Computed values

formula	symmetry	method	mean electron mass [m_e]
ZnAt2	P42/nmc	HLE17	0.24
MgPSb3Si2Zn	P1	HSE	0.18
C2SiTi	R3m	r²SCAN	0.82
Ge7Si3	R3m	r²SCAN	0.23